Computed values

According to MACE-MPA-0 (machine-learned potential), Cd2GeSe4 [Aem2] has a bulk modulus K of 25 GPa. At the PBEsol+U+SOC level, tetragonal GdAgOSe [P4/nmm] shows a magnetic moment per atom of 1.74 μB/atom.